Simulation summary

With r²SCAN with HSE06 band edges, we obtain for a N-site vacancy ($\mathrm{V_{N}}$) in ordered In$_{0.5}$Ga$_{0.5}$N (I$\bar{4}$2d, #122) (equilibrated with the crystal's decomposition phases) (remark: further charges may be stable) a formation energy E$_{f}$ of the defect with charge +3 for a Fermi level at the top of the valence band of -0.36 eV, a formation energy E$_{f}$ of the defect with charge +2 for a Fermi level at the top of the valence band of -0.14 eV, a formation energy E$_{f}$ of the defect with charge +1 for a Fermi level at the top of the valence band of 0.17 eV and a formation energy E$_{f}$ of the defect with charge 0 for a Fermi level at the top of the valence band of 1.66 eV.

Calculations on a (001) slab of LaPtGe (I4$_{1}$md, #109) (terminated by half a plane of La, with Ge beneath and, on the other side, terminated by half a plane of La, with Pt beneath) with r2SCAN yield an average surface energy of 1.49 J m⁻² and a mean tensile surface stress averaged over in-plane directions of -0.2 N/m.

Calculations on Si on In's site next to Zr on In's site in bixbyite In2O3 (Ia-3) with r2SCAN yield a ΔE relative to the closest pair (lowest found, q = +2, d = 5.08 Å) of 0.27 eV and a ΔE relative to the closest pair (lowest found, q = +2, d = 5.13 Å) of 0.26 eV.

Calculations on electron self-trapping in K$_{2}$Sn(NH$_{2}$)$_{6}$ (R$\bar{3}$, #148) with r2SCAN (remark: no self-trapped carrier was found) yield an energy gain of the trapped state over the delocalized state of 0.00 eV.